Within r²SCAN, VMo2 (space group Cmcm, No. 63) is found to have a density ρ of 9.079 g/cm3, a nearest-neighbor distance averaged over all atoms of 2.665 Å, a lattice parameter a of 4.358 Å, a lattice constant b of 13.14 Å, a lattice constant c of 3.102 Å and an average V-site bond length (8 nearest neighbors) of 2.676 Å.

LaIr2Al3 (space group P6/mmm, No. 191) was studied in r²SCAN, where its density ρ equals 9.251 g/cm3, its nearest-neighbor distance averaged over all atoms equals 2.696 Å, its lattice parameter a equals 5.530 Å, its lattice constant c equals 4.095 Å and its average La-site bond length (18 nearest neighbors) equals 3.358 Å.

Within r²SCAN, BaAg3Ga (space group I4mm, No. 107) is found to have a density ρ of 7.310 g/cm3, a nearest-neighbor distance averaged over all atoms of 2.794 Å, a lattice parameter a of 4.894 Å, a lattice constant c of 10.07 Å and an average Ba-site bond length (18 nearest neighbors) of 3.620 Å.

Ba2AlTaO6 (space group Fm-3m, No. 225) was studied in PBEsol, where its density ρ equals 7.682 g/cm3, its nearest-neighbor distance averaged over all atoms equals 2.138 Å, its lattice parameter a equals 7.938 Å and its average Ba-site bond length (3 nearest neighbors) equals 2.807 Å.

Within r²SCAN, CaAuRuSi2 (space group I-4m2, No. 119) is found to have a density ρ of 7.567 g/cm3, a nearest-neighbor distance averaged over all atoms of 2.584 Å, a lattice parameter a of 4.100 Å, a lattice constant c of 10.29 Å and an average Au-site bond length (4 nearest neighbors) of 2.460 Å.

Ba2Bi2O5 (space group P4/mmm, No. 123) was studied in r²SCAN, where its density ρ equals 7.894 g/cm3, its nearest-neighbor distance averaged over all atoms equals 2.378 Å, its lattice parameter a equals 4.555 Å, its lattice constant c equals 7.831 Å and its average Bi-site bond length (5 nearest neighbors) equals 2.241 Å.

BaPtZn2Sn (space group I4mm) was studied in r²SCAN, where its density ρ equals 8.311 g/cm3, its nearest-neighbor distance averaged over all atoms equals 2.788 Å, its lattice parameter a equals 4.672 Å, its lattice constant c equals 10.65 Å and its average Sn-site bond length (5 nearest neighbors) equals 2.759 Å.

Ag3AsO4 (space group R3c, No. 161) was studied in r²SCAN, where its density ρ equals 6.637 g/cm3, its nearest-neighbor distance averaged over all atoms equals 1.910 Å, its lattice parameter a equals 8.670 Å, its lattice constant c equals 10.66 Å and its average As-site bond length (4 nearest neighbors) equals 1.702 Å. Experimentally, Ag3AsO4 (phase not stated) has a density of 6.657 g/cm³ (298 K, cubic).

Within r²SCAN, HfNi6Al (space group P4/mmm) is found to have a density ρ of 9.848 g/cm3, a nearest-neighbor distance averaged over all atoms of 2.498 Å, a lattice parameter a of 3.648 Å, a lattice constant c of 7.065 Å and an average Al-site bond length (12 nearest neighbors) of 2.507 Å.

Within r²SCAN, GaInB3As5 (space group Cm, No. 8) is found to have a density ρ of 5.525 g/cm3, a nearest-neighbor distance averaged over all atoms of 2.171 Å, a lattice parameter a of 12.07 Å, a lattice constant b of 3.639 Å, a lattice constant c of 9.151 Å and a lattice angle β of the conventional cell of 117.8 deg.

Within r²SCAN+rVV10, Ti3S5Se (space group Cm, No. 8) is found to have a density ρ of 3.569 g/cm3, a nearest-neighbor distance averaged over all atoms of 2.419 Å, a lattice parameter a of 13.07 Å, a lattice constant b of 3.431 Å, a lattice constant c of 8.323 Å and a lattice angle β of the conventional cell of 107.3 deg.

Within HSE06, Cs2K2Mg4SbAs3 (space group I4mm) is found to have a density ρ of 3.506 g/cm3, a nearest-neighbor distance averaged over all atoms of 3.024 Å, a lattice parameter a of 6.606 Å, a lattice constant c of 17.10 Å, an avg. distance from Sb to its 4 NNs of 2.887 Å and an avg. distance from As to its 4 NNs of 2.741 Å.

InAl4Sb3As2 (space group R3m, No. 160) was studied in r²SCAN, where its density ρ equals 4.391 g/cm3, its nearest-neighbor distance averaged over all atoms equals 2.591 Å, its lattice parameter a equals 4.289 Å, its lattice constant c equals 52.54 Å and its average In-site bond length (4 nearest neighbors) equals 2.642 Å.

Within r²SCAN, In4N3P (space group Pm) is found to have a density ρ of 6.209 g/cm3, a nearest-neighbor distance averaged over all atoms of 2.209 Å, a lattice parameter a of 6.010 Å, a lattice constant b of 3.683 Å, a lattice constant c of 6.431 Å and a lattice angle β of the conventional cell of 90.50 deg.

Sc4TeSe5 (space group C2, No. 5) was studied in HSE06, where its density ρ equals 4.624 g/cm3, its nearest-neighbor distance averaged over all atoms equals 2.689 Å, its lattice parameter a equals 11.85 Å, its lattice constant b equals 6.835 Å, its lattice constant c equals 7.460 Å and its lattice angle β of the conventional cell equals 123.4 deg.

Sn3MgSe2Te2 (space group R3m) was studied in PBEsol, where its density ρ equals 6.008 g/cm3, its nearest-neighbor distance averaged over all atoms equals 2.954 Å, its lattice parameter a equals 4.268 Å, its lattice constant c equals 41.72 Å and its average Sn-site bond length (6 nearest neighbors) equals 3.058 Å.

KZn2AlS4 (space group I-42m, No. 121) was studied in r²SCAN, where its density ρ equals 3.055 g/cm3, its nearest-neighbor distance averaged over all atoms equals 2.370 Å, its lattice parameter a equals 6.166 Å, its lattice constant c equals 9.297 Å and its average K-site bond length (4 nearest neighbors) equals 2.919 Å.

Within r²SCAN, Na2SrPbBr6 (space group R3) is found to have a density ρ of 4.050 g/cm3, a nearest-neighbor distance averaged over all atoms of 2.949 Å, a lattice parameter a of 7.566 Å, a lattice constant c of 20.35 Å and an average Br-site bond length (4 nearest neighbors) of 3.018 Å.

CsRbLi4BiSb (space group Pmm2, No. 25) was studied in HSE06, where its density ρ equals 3.788 g/cm3, its nearest-neighbor distance averaged over all atoms equals 3.002 Å, its lattice parameter a equals 4.834 Å, its lattice constant b equals 7.526 Å, its lattice constant c equals 6.951 Å and its avg. distance from Sb to its 6 NNs equals 2.808 Å.

Pd2Cd5Ag (space group Cmmm, No. 65) was studied in r²SCAN, where its density ρ equals 10.10 g/cm3, its nearest-neighbor distance averaged over all atoms equals 2.905 Å, its lattice parameter a equals 6.051 Å, its lattice constant b equals 7.875 Å, its lattice constant c equals 6.091 Å and its average Ag-site bond length (12 nearest neighbors) equals 2.943 Å.

Within PBEsol, K3SbTe3 (space group R3m, No. 160) is found to have a density ρ of 3.902 g/cm3, a nearest-neighbor distance averaged over all atoms of 3.085 Å, a lattice parameter a of 11.34 Å, a lattice constant c of 7.124 Å and an average K-site bond length (7 nearest neighbors) of 3.627 Å.

MgAl2Se4 (space group R-3m, No. 166) was studied in r²SCAN+D3(BJ), where its density ρ equals 3.937 g/cm3, its nearest-neighbor distance averaged over all atoms equals 2.386 Å, its lattice parameter a equals 3.864 Å, its lattice constant c equals 38.57 Å and its average Se-site bond length (first coordination sphere) equals 2.419 Å.

Na2PbSnCl6 (space group R3, No. 146) was studied in HSE06, where its density ρ equals 3.272 g/cm3, its nearest-neighbor distance averaged over all atoms equals 2.730 Å, its lattice parameter a equals 7.335 Å, its lattice constant c equals 19.10 Å and its average Pb-site bond length (6 nearest neighbors) equals 2.943 Å.

Sr2Ag (space group Pnnm, No. 58) was studied in r²SCAN, where its density ρ equals 3.591 g/cm3, its nearest-neighbor distance averaged over all atoms equals 3.186 Å, its lattice parameter a equals 7.411 Å, its lattice constant b equals 7.788 Å, its lattice constant c equals 4.537 Å and its average Ag-site bond length (6 nearest neighbors) equals 3.192 Å.